Computed values

We ran r2SCAN meta-GGA on Sc2IrO5 in P1 and found that its formation energy is -2.7 eV per atom. When HfHO in P-4m2 is calculated with r2SCAN+rVV10, the formation energy is -2.1 eV per atom. When Ir5Bi in P-1 is calculated with r2SCAN meta-GGA, the formation energy is 0.0 eV per atom. We ran r2SCAN meta-GGA on Ti4C3N in R-3m and found that its formation energy is -1.3 eV per atom.